First-principles data

Calculations on B<sub>8</sub>HfIn<sub>6</sub>NiO<sub>24</sub> in R-3, rhombohedral with DFT (r2SCAN) yield a cell volume per atom of 10.3 Å^3/atom.

Calculations on Al<sub>2</sub>Be<sub>2</sub>MnNiO<sub>8</sub> in P2<sub>1</sub>/c, monoclinic with r2SCAN+U (remark: the magnetic order is undecided) yield a magnetic moment of 0.07 μ_B/atom.